Computed values

crystal	space group	method	calculated band gap [eV]
RbZnP	P63/mmc	HSE06	1.5
Ag₈PbMg₁₆CdGa₆S₃₂	P1	r²SCANh	2.6